First-principles data

1. AlGa$_{5}$As$_{6}$ [No. 156]: GFN1-xTB (tight binding) volume 23.7 Å³/atom
2. AlIn$_{2}$N$_{3}$ [No. 36]: PET-OMAD-S+D3(BJ) (machine-learned potential) volume 13.3 Å³/atom
3. 14H-SiC, [1$\bar{1}$00] axis strained uniaxially by -0.8%: r²SCAN electron effective mass 0.46 m_e [experiment: unstrained SiC (α, wurtzite, P63mc): electron mass 0.6 m_e]
4. Eu$_{2}$STe [No. 123], [001] axis strained uniaxially by -1%: GGA-PBE mean Fermi velocity 1.307 10⁵ m/s, largest spin moment on one atom 6.601 μB, energy relative to the unstrained cell 1.295 meV/atom, uniaxial stress, positive in tension -1.129 GPa
5. Ni9Al3C [P4/mmm], at 3 GPa: GGA-PBE density of states within about 0.4 eV of the Fermi level 0.628 states/eV per atom
6. AlB2-type NbB$_{2}$ [No. 191], uniaxially strained by +2% along [0001], zero transverse strain: GGA-PBEsol (remark: without LO-TO splitting) highest zone-center phonon 808 cm-1
7. rhombohedral FeBiO$_{3}$ [No. 161]: PBE+U theoretical band gap 2.09 eV
8. rock-salt KCl [Fm-3m], -3.6% biaxial strain in the (001) plane, other dimensions held: WC theoretical smallest direct gap 5.198 eV [experiment: unstrained KCl (NaCl structure, Fm-3m): band gap 8.5 eV (approximate value)]